Calculated properties

r²SCAN predicts that a (311) slab of HfO8Sr6 (Fm-3m) has a specific surface energy of 1.16 J/m². r²SCAN gives a (111) slab of half-Heusler AsLiMg (remark: may be polar) a specific surface energy of 0.73 J/m². r²SCAN predicts that a (100) slab of IrMgTaZn (F-43m) has a specific surface energy of 1.83 J/m². r²SCAN+rVV10 predicts that a (10-12) slab of BaCs2 (P63/mmc) (remark: perhaps lowered by a distortion) has a specific surface energy of 0.15 J/m². r²SCAN gives a (10-11) slab of Mg2Be3(PO4)3(OH)·6H2O (P63) a specific surface energy of 0.76 J/m². r²SCAN predicts that the (0001) surface of Rh2PtSn (R-3m) has a specific surface energy of 1.29 J/m². r²SCAN predicts that the (100) surface of Rb3Rh3Sn4O14 (P1) has a specific surface energy of 0.36 J/m². r²SCAN predicts that a (100) slab of AsS3Y3 (I4132) has a specific surface energy of 0.60 J/m². r²SCAN gives a (100) slab of CaInLaO6Sn (Pc) a specific surface energy of 1.36 J/m². r²SCAN+rVV10 gives the (111) surface of TbBiTe (P4/nmm) a specific surface energy of 0.64 J/m². r²SCAN predicts that a (10-10) slab of Ag35La (P-6m2) has a specific surface energy of 0.85 J/m². r²SCAN+rVV10 gives a (11-2) slab of B7F64GdSb8 (Cm) (remark: perhaps lowered by a distortion) a specific surface energy of 0.15 J/m².